DFT results

Formula & Space group & Case & Functional & Mean nearest-neighbor separation [angstrom] & Film thickness t from the outermost nuclear positions [angstrom] & Minimum atomic pair distance r_min [angstrom] \\
\hline
Sc5Ru4Rh & P4/mmm, no. 123 & (110) surface plane, film 9.0 angstroms in thickness & r²SCAN & 2.704 & 6.751 & 2.674 \\